[DFT-r2SCAN] CaHf2N3 (space group Pnma): bulk modulus = 209 GPa